Within rev-vdW-DF2, ZrI4 adsorbed on Si-terminated ZrSi2(021) (axes c < a < b) (remark: some starts fell apart, so it may be short-lived) is found to have a nearest-neighbour Zr_ads–Si_surf distance of 2.73 Å, a minimum Zr(ads)-Zr(surf) bond distance of 3.39 Å, a nearest-neighbour I_ads–Si_surf distance of 2.68 Å, a nearest-neighbour I_ads–Zr_surf distance of 3.08 Å and a longest Zr-I bond length in the adsorbate of 3.13 Å.